First-principles data

F in Cmce; TPSS; computed direct band gap 3.592 eV
K2NiF4-type MnO4Sr2, +2.4% equibiaxial strain in (100), other strain components zero; SevenNet-l3i5 (machine-learned potential) (remark: not the ground state; without LO-TO splitting); highest Γ-point phonon frequency 461 cm-1
orthorhombic AuHfPdPt in F222; RPA@r²SCAN; E_mix (ref. HfPd2Au and HfPt2Au, both I4/mmm) -12.68 meV per atom
chalcopyrite CuGaSe2 in I-42d; r2SCAN; minimum optical phonon frequency ω_min at the Γ point (imaginary modes negative) 65.48 cm-1
ScIrSn in F-43m; r2SCAN; volume 21.3 Å^3/atom
trigonal Ca2MgS3 in P-3m1; r2SCAN; directionally averaged hole effective mass (harmonic mean) 0.556 m₀
tetragonal CoMo in P4/mmm, -2% biaxial strain parallel to (001); HSE06; volume 12.1 Å^3/atom
tetragonal C2CuNa in P4/mmm; LDA+SOC; volume 15.9 Å^3/atom
tetragonal GeO8Sn3 in P-4m2, +2% biaxial strain parallel to (110); r2SCAN; lattice parameter along the a axis 3.928 Å; lattice parameter c 10.14 Å; ρ 5.910 g cm⁻³; average nearest-neighbor distance 1.988 Å; shortest bond length from Sn to its first coordination sphere 2.038 Å; maximum distance from Sn to its first-shell neighbors 2.121 Å
trigonal Ba2H2Se in P-3m1, P = 4 GPa; PBEsol; volume 23.8 Å^3/atom
orthorhombic AlInN2 in Pmn21; PBEsol (remark: without LO-TO splitting); highest Γ-point phonon frequency 718 cm-1
wurtzite CdO in P63mc; HSE06 (remark: doubtful: it includes the strain energy of another functional's geometry); formation energy per atom -1.03 eV per atom [experimental value: CdO (monteponite, Fm-3m): formation enthalpy -61.7 kcal/mol (298 K)]
trigonal Cd2Hg2SSe3 in P3m1; r2SCAN; volume 28.3 Å^3/atom
hexagonal HfTe in P63mc; SCAN; volume 26.8 Å^3/atom
hexagonal Cl3I3Lu2 in P-6; PBEsol (remark: doubtful); directionally averaged hole effective mass (harmonic mean) 0.419 m₀
monoclinic F3NSr3 in P21/m; PBEsol; minimum optical phonon frequency ω_min at the Γ point (imaginary modes negative) 57.64 cm-1; direction-averaged optical dielectric constant 3.484; direction-averaged n(0) 1.867